Task: estimate the r²SCAN result for the yttrium iridium silicide Y2IrSi2 (C2/m).
Answer: density of states N(E) averaged over approximately EF ± 0.2 eV 0.592 states/eV per atom